According to RPBE on rescaled r2SCAN geometries, the O–vacancy complex in Pd in Fm$\bar{3}$m, No. 225 (O coordinated by 3 Pd, vacancy formation energy included, O referenced to gas-phase O$_{2}$) (remark: not checked against measurements; run without spin, though r2SCAN would give the crystal moments) has a solution energy without ZPE correction of 1.21 eV and a zero-point-corrected dissolution energy (zero-point term from r²SCAN) of 1.23 eV.

According to DD-PBE0 on r2SCAN geometries, an extra Li atom in low-density amorphous SiO$_{2}$ (charge state +1, E$_{F}$ at midgap, averaged over the lowest-energy site of each cell) (remark: not checked against measurements; the glass is a bond-switching model) has an E$_{sol}$ vs. isolated Li atom of -3.94 eV.

At the PBEsol on rescaled r2SCAN geometries level, one F atom captured by the N monovacancy in TaN in P$\bar{6}$m2, No. 187 (F coordination: 6 Ta + 8 N, incl. E$_{f}$ of the N vacancy, μ_F from F$_{2}$(g), μ_N from elemental N) (remark: not checked against measurements) shows a solution energy without ZPE correction of 3.01 eV and a zero-point-corrected dissolution energy (zero-point term from r²SCAN) of 3.04 eV.

According to PBEsol on rescaled r2SCAN geometries, the He–vacancy complex in Mo in Im$\bar{3}$m, No. 229 (He with 14 Mo in its coordination shell, energy to create the vacancy included, uptake from He gas) (remark: not checked against measurements) has a solution energy without ZPE correction of 4.59 eV and a zero-point-corrected dissolution energy (zero-point term from r²SCAN) of 4.66 eV.

According to r2SCAN+rVV10, one CO molecule in amorphous SiBCN with 8% H (modelled as Si28B24N54C8H10) (at one cell's lowest site, centred 3.14 Å from the nearest atom of the undisturbed glass, closest contact O to H 2.79 Å) (remark: not checked against measurements; the glass is a bond-switching model; for the intact gas, which may also react with the glass) has an insertion energy (from the gas phase, negative when bound) of -0.43 eV and an E$_{sol}$(with ZPE) − E$_{sol}$(without ZPE) of 0.03 eV.

At the r²SCAN level, interstitial Cu in amorphous Ru$_{70}$Ta$_{30}$ (initially placed in the largest voids and relaxed, averaged over sites) (remark: not checked against measurements; a learned potential made the glass) shows a solution energy referenced to bulk Cu of 0.41 eV and an E$_{sol}$ at the TS of the minimum-barrier hop (vs. bulk Cu) of 1.77 eV.

At the r²SCAN level, interstitial Ca in amorphous Si$_{4}$O$_{5}$N$_{2}$ (charge state +2, E$_{F}$ at midgap, averaged over the lowest-energy site of each cell) (remark: not checked against measurements; a learned potential made the glass) shows a solution energy referenced to bulk Ca of -1.59 eV and an E$_{sol}$ vs. isolated Ca atom of -3.69 eV.

At the r2SCAN+rVV10 level, one Ar atom in hydrogen-containing amorphous carbon (36 at.% H, cell formula C$_{96}$H$_{54}$) (energetically preferred site in one glass model, centered 2.88 Å from the nearest atom of the unperturbed network, closest approach Ar–H at 2.89 Å) (remark: not checked against measurements; the glass is a bond-switching model) shows an insertion energy (from the gas phase, negative when bound) of -0.33 eV and an E$_{sol}$(with ZPE) − E$_{sol}$(without ZPE) of 0.01 eV.

According to r2SCAN on r2SCAN+rVV10 geometries, one Kr atom in amorphous SiO$_{2}$ containing one OH for every six silicon atoms (simulated as Si$_{36}$O$_{75}$H$_{6}$) (energetically preferred site in one glass model, centered 3 Å from the nearest atom of the unperturbed network, closest approach Kr–O at 3.15 Å) (remark: not checked against measurements; the glass is a bond-switching model) has an insertion energy (from the gas phase, negative when bound) of 0.04 eV.

At the r2SCAN on r2SCAN+rVV10 geometries level, one H2O molecule in non-crystalline TiO$_{2}$ (energetically preferred site in one glass model, centered 2.32 Å from the nearest atom of the unperturbed network, closest approach H–O at 1.95 Å) (remark: not checked against measurements; a learned potential made the glass; for the intact gas, which may also react with the glass) shows an insertion energy (from the gas phase, negative when bound) of -0.75 eV.

At the PBEsol on rescaled r2SCAN geometries level, O trapped at a vacancy of Al in AuAl2 in Fm-3m (O next to 3 Al, one Au atom moved from its own site to a site of Al, including the vacancy's formation, O taken from H2O with release of H2, removed Al referred to the pure element) (remark: not checked against measurements) shows a solution energy without ZPE correction of 1.77 eV and a zero-point-corrected dissolution energy (zero-point term from r²SCAN) of 1.54 eV.

At the r2SCAN+rVV10 level, one CH4 molecule in amorphous silicon oxycarbide with 9% C and no H (modelled as Si42C10O64) (at one cell's lowest site, centred 3.35 Å from the nearest atom of the undisturbed glass, closest contact H to O 3.01 Å) (remark: not checked against measurements; the glass is a bond-switching model) shows an insertion energy (from the gas phase, negative when bound) of -0.34 eV and an E$_{sol}$(with ZPE) − E$_{sol}$(without ZPE) of 0.03 eV.

At the PBEsol on r2SCAN geometries level, Ge$_{Si}$ in NiSi in Pnma, No. 62 (remark: not checked against measurements) shows a Ge impurity formation energy, referenced to bulk Ge and bulk Si of 0.53 eV.

According to RPBE on r2SCAN geometries, Hf$_{Ir}$ in Ir in Fm$\bar{3}$m, No. 225 (remark: not checked against measurements) has a solution energy of Hf relative to bulk Hf of -2.42 eV.

At the PBEsol on r2SCAN geometries level, interstitial Cu in amorphous HfAl$_{2}$O$_{5}$ (charge state -1, E$_{F}$ at midgap, averaged over the lowest-energy site of each cell) (remark: not checked against measurements; a learned potential made the glass; the glass settled further in some cells) shows a solution energy referenced to bulk Cu of 3.15 eV and an E$_{sol}$ vs. isolated Cu atom of -0.93 eV.

At the PBEsol on r2SCAN geometries level, Ni$_{N}$ in Ta$_{2}$N in P$\bar{3}$1m, No. 162 (lowest-energy inequivalent site) (remark: not checked against measurements) shows a solution energy of Ni relative to bulk Ni and N$_{2}$ of 5.64 eV.

According to DD-PBE0 on r2SCAN geometries, interstitial Al in a-SiCN:H with 39 at.% H (charge state +3, E$_{F}$ at midgap, averaged over the lowest-energy site of each cell) (remark: not checked against measurements; the glass is a bond-switching model; the glass settled further in some cells) has an E$_{sol}$ vs. isolated Al atom of 0.89 eV.

According to r2SCAN+rVV10 on rescaled r2SCAN geometries, one He atom captured by the Cu monovacancy in Al$_{2}$Cu in I4/mcm, No. 140 (He next to 10 Al and 3 Cu, one Al atom moved from its own site to a site of Cu, including the vacancy's formation, He taken from He gas, removed Cu referred to the pure element) (remark: not checked against measurements) has a solution energy without ZPE correction of 2.89 eV and a zero-point-corrected dissolution energy (zero-point term from r²SCAN) of 2.95 eV.

At the r²SCAN level, interstitial Co in amorphous Al$_{2}$O$_{3}$ (in the 0 charge state, mean over the most stable site of each cell) (remark: not checked against measurements; a learned potential made the glass; the glass settled further in some cells) shows a solution energy referenced to bulk Co of 3.13 eV and an E$_{sol}$ vs. isolated Co atom of -1.50 eV.

At the PBEsol on r2SCAN geometries level, Zr$_{Ti}$ in Al$_{3}$Ti in I4/mmm, No. 139 (remark: not checked against measurements) shows a Zr impurity formation energy, referenced to bulk Zr and bulk Ti of -0.12 eV.

According to HSE06 on r2SCAN geometries, interstitial Co in a-SiCN:H with 39 at.% H (in the 0 charge state, mean over the most stable site of each cell) (remark: not checked against measurements; the glass is a bond-switching model) has an E$_{sol}$ vs. isolated Co atom of -1.71 eV.

According to PBE0-D3(BJ) on r2SCAN+rVV10 geometries, one CO2 molecule in B- and P-doped silica glass with B:P:Si = 3:2:14 (simulated as Si$_{28}$B$_{6}$P$_{4}$O$_{75}$) (lowest-energy site in one cell, centered 2.8 Å from the nearest atom of the pristine glass, shortest O–O contact 2.78 Å) (remark: not checked against measurements; the glass is a bond-switching model) has an insertion energy (from the gas phase, negative when bound) of -0.27 eV.

According to r2SCAN+rVV10 on r2SCAN geometries, interstitial Cu in a-SiN:H with 20 at.% H (charge state +2, E$_{F}$ at midgap, averaged over the lowest-energy site of each cell) (remark: not checked against measurements; the glass is a bond-switching model; the glass settled further in some cells; the guest binds to a flaw of the glass in some cells) has a solution energy referenced to bulk Cu of 3.62 eV and an E$_{sol}$ vs. isolated Cu atom of -0.52 eV.

According to PBE0-D3(BJ) on r2SCAN+rVV10 geometries, one CH4 molecule in amorphous Si4O5N2 (at one cell's lowest site, centred 3.21 Å from the nearest atom of the undisturbed glass, closest contact H to O 2.49 Å) (remark: not checked against measurements; a learned potential made the glass) has an insertion energy (from the gas phase, negative when bound) of -0.32 eV.

At the r²SCAN level, Ni on Ti's site in Ti2N in P42/mnm (remark: not checked against measurements) shows a Ni impurity formation energy, referenced to bulk Ni and bulk Ti of 2.66 eV.

According to r²SCAN, F$_{i}$ in RuSi in Pm$\bar{3}$m, No. 221 (most favorable site, F coordination: 1 Si, host Si off-lattice, F reference: F$_{2}$(g)) (remark: not checked against measurements) has a solution energy without ZPE correction of 2.32 eV and a solution energy E$_{sol}$ including zero-point energy of 2.37 eV.

At the optB86b-vdW on r2SCAN geometries level, Co$_{B}$ in TiB$_{2}$ in P6/mmm, No. 191 (element-rich limits at μ$_{i}$ = μ$_{i}$(pure element) or where a vacancy formation energy reaches zero, other compounds neglected) (remark: not checked against measurements; may not be converged with the cell's size) shows a Co impurity formation energy in the Ti-rich limit, referenced to bulk Co of 2.06 eV and a Co impurity formation energy in the B-rich limit, referenced to bulk Co of 3.71 eV.

According to HSE06 on r2SCAN geometries, an extra Li atom in amorphous GeO2 (charge +1, Fermi level at mid-gap, mean over cells' lowest sites) (remark: not checked against measurements; a learned potential made the glass) has an E$_{sol}$ vs. isolated Li atom of -5.19 eV.

At the HSE06 on r2SCAN geometries level, one Ru interstitial in FSG (SiOF) with 7% F (charge state +3, E$_{F}$ at midgap, averaged over the lowest-energy site of each cell) (remark: not checked against measurements; the glass is a bond-switching model) shows an E$_{sol}$ vs. isolated Ru atom of 4.64 eV.

At the PBE0-D3(BJ) on r2SCAN+rVV10 geometries level, one H2 molecule in non-crystalline SiO$_{2}$ (energetically preferred site in one glass model, centered 3.22 Å from the nearest atom of the unperturbed network, closest approach H–O at 2.97 Å) (remark: not checked against measurements; a learned potential made the glass) shows an insertion energy (from the gas phase, negative when bound) of -0.13 eV.

According to RPBE on rescaled r2SCAN geometries, one F atom captured by the Pd monovacancy in Pd$_{2}$Si in P$\bar{6}$2m, No. 189 (energetically preferred Pd site, F adjacent to 1 Si, includes forming the vacancy, F$_{2}$ gas as the fluorine source, removed atom going to pure palladium) (remark: not checked against measurements) has a solution energy without ZPE correction of -0.29 eV and a zero-point-corrected dissolution energy (zero-point term from r²SCAN) of -0.27 eV.

According to HSE06 on r2SCAN geometries, an additional Ba atom in carbon-doped oxide (SiCOH) with one methyl per Si atom (in the 0 charge state, mean over the most stable site of each cell) (remark: not checked against measurements; the glass is a bond-switching model) has an E$_{sol}$ vs. isolated Ba atom of -1.47 eV.